ScPd, (110)-oriented film, about 9 Å thick, with Hf for the outermost Sc; PBEsol; N(E) within ~0.2 eV of EF 0.845 states/eV per atom
orthorhombic Ti3Ir2CuGaAl2 [Amm2]; PBEsol; N(E) within ~0.2 eV of EF 0.455 states/eV per atom; G_Hill 92.11 GPa; Hill-averaged Young's modulus 235.7 GPa; Poisson's ratio from the Hill-averaged bulk and shear moduli 0.280; polycrystalline longitudinal elastic wave velocity vl 5.767 km/s; polycrystalline shear wave velocity 3.190 km/s
Y5Te, (110)-oriented film, about 13 Å thick; v2-sregTM; N(E) within ~0.2 eV of EF 1.400 states/eV per atom
HfInSe2 [R3m], (11-20) surface, 7.2 Å film; HSE06; N(E) within ~0.2 eV of EF 0.347 states/eV per atom
monoclinic In2AlSb3 [Cm], (0 1 0)-oriented surface, 8.6 Å film; PBEsol; N(E) within ~0.2 eV of EF 0.426 states/eV per atom
V4Mo, (0001) film, about 9 Å thick ({111} on the underlying cubic axes); HSE06; N(E) within ~0.2 eV of EF 0.799 states/eV per atom
hexagonal Ti3Nb3GeSi2 [P-62m], (10-10)-oriented surface, 17.7 Å film; SG4; N(E) within ~0.2 eV of EF 0.730 states/eV per atom
orthorhombic Mg4Sn3 [Immm], (1 0 0)-oriented surface, 6.5 Å film; HSE06; N(E) within ~0.2 eV of EF 0.384 states/eV per atom
D022 MoNi3, (1 0 0)-oriented surface, 7.1 Å film; PBEsol; N(E) within ~0.2 eV of EF 0.891 states/eV per atom
orthorhombic LaGa4Al [Cmcm], (1 1 0)-oriented surface, 8.6 Å film; PBEsol (remark: doubtful); N(E) within ~0.2 eV of EF 0.320 states/eV per atom
monoclinic ZrTi2Nb6 [C2/m], (0 0 1)-oriented surface, 14.0 Å film; r2SCAN; N(E) within ~0.2 eV of EF 1.507 states/eV per atom
rhombohedral V2WMo2 [R-3m], (10-11)-oriented surface, 10.8 Å film; SCAN+rVV10; N(E) within ~0.2 eV of EF 0.806 states/eV per atom